Computed values

r2SCAN+rVV10 gives glassy SiSe (atomic ratio Si:Se = 41:59) (remark: a learned potential made the glass) a mass density (ρ) of 3.25 g/cc.